At the r2SCAN-D4//ωB97X-D3(BJ) level, the gas-phase addition OsO4 + HF → OsO3(OH)F (remark: not checked against measurements) shows a reaction enthalpy at 298 K of 40.6 kJ/mol.

At the rev-vdW-DF2 level, Al on Mo's site beside a vacancy of S in free-standing monolayer 2H-MoS2 (remark: not checked against measurements) shows a binding energy (positive if they attract) (between neutral defects) of 1.41 eV.

According to PBEsol on HSE06 geometries, the complex formed by Ca at the Ga position and In at the Ga position (Ca_Ga–In_Ga) in monoclinic gallium oxide (charge +1, spin 1, on the Ga site with 6 O at a mean 2.00 Å and the Ga site with 6 O at a mean 2.00 Å, about C1 symmetry, nucleus: Ga with 4 O at 1.80 to 1.90 Å, 3.88 Å from the atom with the most spin) (remark: the isotropic part lacks core polarization) has an isotropic ⁶⁹Ga hyperfine coupling a of -30.2 MHz and an axial ⁶⁹Ga hyperfine coupling b (A∥ = a + 2b) of 0.82 MHz.

At the RPBE level, an O vacancy near the SiO₂/Si₀.₅Ge₀.₅(001) interface, Si₀.₅Ge₀.₅ coherently strained to Si (2.0 Å into the amorphous SiO2 from interface 1, total charge 0, reaction: Si-Si + HF → Si-F + H-Si) (remark: one path at one site in one model; an end point may not be fully relaxed; the path dips below its end; the products have a lower arrangement; not checked against measurements) shows an energy of the final state relative to the neutral site alone and HF in the gas of 0.03 eV.

According to r2SCAN+rVV10//rev-vdW-DF2, Al(CH₃)₃* dissociation to Al(CH₃)₂* + CH₃* on CH₃-precovered Rh(211) (7.5 CH₃ nm⁻²) (1.07 nm² cell) (remark: the same calculation in rev-vdW-DF2 missed its lab check on clean surfaces' barriers; an adsorbed state may be short-lived; it may split as it lands; the layer rearranges into a higher form than its reference, and a lower one may exist; the slab's lower magnetic state isn't used) has an activation barrier from the adsorbed reactant of 0.69 eV.

At the G0W0@ωB97X-D3(BJ)//ωB97X-D3(BJ) level, gaseous Co(CO)2(NO)(PH3) (name: dicarbonyl(nitrosyl)(phosphine)cobalt) (remark: not checked against measurements; spin-contaminated) shows a binding energy of occupied level 7 (counted from the highest, with levels of like energy grouped) of 11.9 eV, a binding energy of occupied level 8 (counted from the highest, with levels of like energy grouped) of 12.2 eV, a binding energy of occupied level 9 (counted from the highest, with levels of like energy grouped) of 14.5 eV, a binding energy of occupied level 10 (counted from the highest, with levels of like energy grouped) of 14.6 eV, a binding energy of occupied level 11 (counted from the highest, with levels of like energy grouped) of 14.7 eV and a binding energy of occupied level 12 (counted from the highest, with levels of like energy grouped) of 14.8 eV.

According to RPBE on r2SCAN geometries, Os impurity in cubic copper (Fm3̄m, cubic) (remark: the same calculation in r2SCAN missed its lab check on differences between solutes) has an equilibrium activation energy of diffusion by vacancies, from its most stable site of 2.39 eV.

At the r2SCAN level, the complex formed by N at the Se position and Nb at the W position (N_Se–Nb_W) in 2H-tungsten diselenide (P6₃/mmc, hexagonal) (2H polytype, at the measured lattice, charge -1, Cs symmetry, local vibrational mode: the 3rd highest of 3) shows a harmonic wavenumber of 562 cm-1 and a harmonic wavenumber (¹⁵N in place of ¹⁴N at the defect's N) of 544 cm-1.

According to r2SCAN, Mn replacing Si at the (211) twin in C11b-structured MoSi₂ (one solute atom per 0.85 nm²) (remark: not checked against measurements) has a Rice-Wang change in the work of separation per solute atom (negative if embrittling) (solute left where the cleavage finds it) of 0.65 eV, a change in the work of separation per area (solute left where the cleavage finds it) of 0.12 J/m² and a free-surface segregation energy from a substitutional site in bulk MoSi2 (negative if bound) (solute left where the cleavage finds it) of -0.79 eV.

According to r2SCAN+rVV10, the band of the O-H stretch of OH bonded to Hf (one mode per cell) at the reacting site before the step O-H* + AlEt3 → O-AlEt2* + C2H6 on hydroxylated m-HfO₂(1̄11) with 2.3 terminal and 2.3 bridging OH groups per nm² (1.3 nm² cell) has a mean length of the stretching bonds of 0.961 Å and a Cartesian force constant between the bond's two atoms (along the bond) of 49.7 eV/Å².

According to transition-state theory on RPBE//r2SCAN+rVV10, the reaction Bi(CH3)3(g) → Bi(CH3)2* + CH3* (dissociative adsorption; Bi(CH3)2 goes to the P atom and CH3 to the Ga atom) at two bonded surface atoms (bare Ga and bare P) on clean (110) GaP (1.25 nm² cell) (remark: r2SCAN+rVV10 missed its lab check on barriers) has a log10 of the rate of crossing the barrier in s⁻¹ (from the gas at 1 Torr, per free site, 400 °C) of -7.8, a log10 of the rate of crossing the barrier in s⁻¹ (from the gas at 1 Torr, per free site, 550 °C) of -6.2 and a log10 of the rate of crossing the barrier in s⁻¹ (from the gas at 1 Torr, per free site, 700 °C) of -5.0.

According to r2SCAN, an O atom (bonded to 3 In and 1 Ga; 3.58 Å from the defect) at interstitial H (charge -1; as H on metal; nearest metals Ga at 1.5 Å, In at 2.0 Å, In at 2.8 Å, Ga at 3.1 Å and In at 3.5 Å) in amorphous InGaO_x (In/Ga = 1/1) (remark: such values missed their lab check; a learned potential made the glass; usually not the lowest form at this charge) has a quadrupole coupling C_Q of ¹⁷O of 1.83 MHz and a field-gradient asymmetry η of 0.68.

According to r2SCAN, the recoil ejection of O from the surface of unterminated wurtzite-phase ZnO(101̄0) (kick 50° from the outward normal at a random open azimuth to the O atom, which has 3 O-Zn bonds to the surface and is outermost, 1.34 nm² cell at 0 K) has a mean length of its O-Zn bonds to the surface (before the kick) of 1.89 Å, a Bader charge of the kicked O (before the kick) of -1.22 e and a mean Bader charge of the Zn bonded to it (before the kick) of 1.25 e.

At the r2SCAN on HSE06 geometries level, the complex formed by Mg at the Si position and vanadium at the Si position in 4H-silicon carbide (4H polytype, charge +1, spin 1, on the hexagonal site of Si and the quasi-cubic site of Si, about Cs symmetry) shows a net spin on all the C atoms of 1.86 electrons, a net spin on all the Mg atoms of 0.09 electrons, a net spin on all the Si atoms of 0.06 electrons and a net spin on all the V atoms of -0.01 electrons.

At the r2SCAN+rVV10 level, the reaction O-SbI2* + H2O → O-SbI(OH)* + HI (co-reactant's ligand exchange; following O-H* + SbI3 → O-SbI2* + HI; the grafted Sb is bonded to one O of the surface) on α-cristobalite SiO2(101) with 4.9 single silanols per nm² (1.63 nm² cell) shows a Sb-O distance at the transition state (a bond that the reaction forms) of 1.97 Å, a H-O distance at the transition state (a bond that the reaction forms) of 1.01 Å, a H-I distance at the transition state (a bond that the reaction forms) of 1.77 Å, a O-H distance at the transition state (a bond that the reaction breaks, shorter of two) of 1.38 Å, a O-H distance at the transition state (a bond that the reaction breaks, longer of two) of 1.58 Å and a Sb-I distance at the transition state (a bond that the reaction breaks) of 3.62 Å.

At the optB86b-vdW on r2SCAN geometries level, Zr at the Nb position (Zr_Nb) in tetragonal niobium trialuminide (I4/mmm, tetragonal) (rich limits set by the pure elements or spontaneous vacancies, ignoring other compounds) (remark: not checked against measurements) shows a solution energy (Nb-rich, Zr from bulk Zr) of -0.04 eV and a solution energy (Al-rich, Zr from bulk Zr) of -1.72 eV.

According to r2SCAN ΔSCF on r2SCAN+rVV10 geometries, a surface N atom (bonded to 5 Ta, and to Ta of the adsorbate; 0.6 Å below the adsorbate-free surface's top heavy atom) beside intact adsorbed TaCl5 on clean cubic TaN(100) in a distorted geometry (coverage 0.65 per nm²) (remark: its lab check passed, but had no case like this; the thin slab distorts; the surface is metastable, as it has a lower form; the slab is probably too thin, so it may be 0.4 eV off) has a core-level N 1s binding energy (from the Fermi level, calibrated to one measured line) of 398.01 eV, a core-level N 1s binding-energy shift (relative to the substrate's own line) of -0.42 eV, an initial-state part of the N 1s shift (relative to the substrate's own line) of -0.45 eV and a final-state (screening) part of the N 1s shift (relative to the substrate's own line) of 0.03 eV.

At the rev-vdW-DF2 + harmonic transition-state theory level, inward F diffusion at Al-terminated θ-CuAl₂(001) (the most weakly bound atom of an adsorbed layer of 5.5 F atoms/nm² (4 per cell), with the others left on the surface, from its most stable site on the surface to that up to 2.15 Å deep) (remark: not checked against measurements; the saddle leads to a state with another adatom moved) shows a log10 of the rate constant in s⁻¹ (200 °C) of -7.1, a log10 of the rate constant in s⁻¹ (300 °C) of -3.7 and a log10 of the rate constant in s⁻¹ (400 °C) of -1.3.

According to PBEsol at r2SCAN's lattice, a vacancy of Zn next to interstitial H in ZnTe (F-43m) (charge -1, C3v symmetry, local vibrational mode: the 2nd highest of 2, a bend or wag of H across its bond to Te, 2-fold degenerate) has a harmonic wavenumber (64-site cell, one k-point) of 401 cm-1.

According to HSE06, an Al vacancy near the interface of SiO₂ on the polar faces of Al₀.₂₅Ga₀.₇₅N (3.1 Å into the Al0.25Ga0.75N from interface 1, the metal face, (0001), of Al0.25Ga0.75N against SiO2, at a site bonded to 4 N) (remark: one site in one model; a metastable level; a broken-symmetry spin state; this method missed its lab check) has a transition level above valence band of Al0.25Ga0.75N (+1/0) of 0.79 eV, a transition level below conduction band of Al0.25Ga0.75N (+1/0) of 2.93 eV, a transition level above valence band of amorphous SiO2 (+1/0) of 1.73 eV and a transition level below conduction band of amorphous SiO2 (+1/0) of 5.75 eV.

At the RPBE//r2SCAN+rVV10 level, the etch step (*Si)3SiBr + MeOH(g) → (*Si)3Si(OCH3) + HBr(g) (MeOH replacing Br) on Br/Si(111) at a coverage of one Br on every top-layer Si atom (1.15 nm² cell) (remark: not checked against measurements) shows an adsorption energy before reaction (negative if bound) of 0.09 eV, a reaction energy (from the separated reactants to the separated products) of 0.17 eV, a reaction energy (from the separated reactants to the adsorbed products, before desorption) of 0.21 eV and a desorption energy of the gaseous product of -0.04 eV.

At the B3LYP-D4/C-PCM level, the intermediate in the aqueous cleavage of the Ge-O bond of GeH(SiH3)2-OH (a cluster model of SiGe) by OH⁻ (3 further explicit waters, etchant at 1 mol/L, associative path; at this point: adduct) shows a Ge-O distance (bond to the leaving group) of 2.082 Å.

At the r2SCAN level, an O atom (of a hydroxyl; neighbours In at 2.18 Å (which has 6 O), Ga at 2.24 Å (6 O), In at 2.25 Å (6 O); H at 0.979 Å; 0.98 Å from the defect) at interstitial H (charge +1; as a hydroxyl; nearest metals Ga at 2.6 Å, In at 2.7 Å, In at 2.8 Å, In at 2.8 Å and Ga at 3.1 Å) in amorphous InGaO_x (In/Ga = 2/1) (remark: such values missed their lab check; a learned potential made the glass) shows a quadrupole coupling C_Q of ¹⁷O of -5.86 MHz and a field-gradient asymmetry η of 0.66.

At the B2GP-PLYP-D3(BJ)//ωB97X-D3(BJ) level, the gas-phase dissociative ionization e⁻ + Sn(Me-amd)2 → Sn(Me-amd) + Me-amd⁺ (rearranged) + 2 e⁻ (Me-amd: N,N'-dimethylacetamidinato) (remark: not checked against measurements) shows a thermochemical threshold energy at 0 K of 11.35 eV.

According to optB86b-vdW on r2SCAN geometries, Na migration by the vacancy mechanism in TaC (Fm-3m) (on Ta's site, paired with a vacancy of Ta) (remark: not checked against measurements; activation energies built on it missed their lab check) has a migration barrier (in all three dimensions) of 5.34 eV and a top of the highest hop in which the guest moves (above the lowest guest-vacancy pair) of 3.19 eV.

At the rev-vdW-DF2 level, a 3-atom indium nucleus on the clean GaAs(110) surface (lowest form found, unreacted with the surface) (remark: the same calculation in r2SCAN+rVV10 missed its lab check; the flat form isn't level) shows a binding energy per atom against isolated adatoms (positive if bound) of 0.20 eV, an energy to detach one atom as an isolated adatom of 0.28 eV and a binding energy per atom against free atoms (positive if bound) of 2.11 eV.

At the RPBE//r2SCAN+rVV10 level, a neutral In atom on Si's site in clean Si(001)-2×1 with −3.0% in-plane biaxial strain (2.22 nm² cell) (remark: r2SCAN+rVV10 missed its lab check; includes a rearrangement of the surface; may include the trapping of the dopant's carrier) shows a segregation energy from the ninth atomic layer to the fourth atomic layer (under a dimer row) (negative if favourable) of -0.27 eV.

According to CCSD(T)//ωB97X-D3(BJ), the protonolysis reaction Ta(NH₂)₃I₂(g) + NH₃(g) → Ta(NH₂)₄I(g) + HI(g) (remark: the same calculation in ωB97M-V missed its lab check on transition metals' reaction enthalpies) has a reaction enthalpy at 298 K of 50.6 kJ/mol.

At the HSE06 (relaxed in HSE06) level, H interstitial in 4:1:1 (In:Sn:Zn) amorphous In-Sn-Zn oxide (mean over sites) (remark: a learned potential made the glass; not checked against measurements; in r2SCAN it would probably ionise first at some sites; a larger cell would probably lower r2SCAN's barrier at some sites) shows a lowest single-hop barrier (charge -1, H moves among the metals) of 0.75 eV.

According to r2SCAN with HSE06 band edges, Mn on In's site in InAl7N8 (Cm) (an ordered alloy) (remark: this method missed its lab check on levels) has a zero phonon line (hole capture at charge -1) of 2.60 eV, a relaxation energy (hole capture at charge -1) of 0.69 eV, a mean phonon energy (hole capture at charge -1) of 75 meV, a lower bound on the Huang Rhys factor (hole capture at charge -1) of 9.3, a classical barrier to nonradiative capture (hole capture at charge -1) of 1.32 eV and an emission width at 300 K (hole capture at charge -1) of 0.57 eV.

At the HSE06 level, the complex formed by Al at the B position and O at the N position (Al_B–O_N) in h-boron nitride (at the measured lattice, charge 0, spin 1/2, about Cs symmetry, nucleus: O with 2 B at 1.43 Å and 1 Al at 1.88 Å, part of the defect, 3.26 Å from the atom with the most spin) shows a principal ¹⁷O hyperfine value (smallest in size) of -49.4 MHz, a principal ¹⁷O hyperfine value (middle in size) of -49.7 MHz, a principal ¹⁷O hyperfine value (largest in size) of -70.1 MHz and a core-polarization part of the isotropic ¹⁷O hyperfine coupling of 4.48 MHz.

According to PBEsol, Ti randomly substituted for Ru in hexagonal ruthenium (P6₃/mmc, hexagonal) (12.0 per 100 lattice sites) has a shortest distance from Ti to the nearest Ti of 2.71 Å, a shortest distance from Ti to the nearest Ru of 2.54 Å and a shortest distance from Ru to the nearest Ru of 2.56 Å.